Crystal & Symmetry & Functional & Result \\
\hline
La13Gd3O23 & P3m1 & r2SCAN & density 6.85 g/cm³; energy above competing phases 32 meV/atom; cohesive energy 6.89 eV/atom \\
monoclinic AsF & P21 & r²SCAN+rVV10 & density 4.09 g/cm³; energy above competing phases 37 meV/atom; cohesive energy 3.47 eV/atom \\
tetragonal Al2Ga2AuCu & P4mm & r2SCAN & density 7.39 g/cm³; energy above competing phases 27 meV/atom; cohesive energy 3.62 eV/atom; states at Fermi level 0.26 per eV per atom \\
hexagonal Mn5Si3B & P63/mcm & r2SCAN & density 5.99 g/cm³; energy above competing phases 30 meV/atom; cohesive energy 4.39 eV/atom; states at Fermi level 0.33 per eV per atom \\
rhombohedral Cu5Co13Y6 & R-3m & r2SCAN & density 7.54 g/cm³; energy above competing phases 30 meV/atom; cohesive energy 4.53 eV/atom; states at Fermi level 0.47 per eV per atom \\
tetragonal VBaC & P4/nmm & r2SCAN & density 4.88 g/cm³; energy above competing phases 248 meV/atom; cohesive energy 4.94 eV/atom; states at Fermi level 0.44 per eV per atom \\
tetragonal Cu2Mn3 & I4/mmm & r2SCAN & density 7.26 g/cm³; energy above competing phases 37 meV/atom; cohesive energy 3.57 eV/atom; states at Fermi level 0.53 per eV per atom \\
Mn4CoGe & P42/mmc & r2SCAN & density 7.11 g/cm³; energy above competing phases 50 meV/atom; cohesive energy 3.74 eV/atom; states at Fermi level 0.48 per eV per atom \\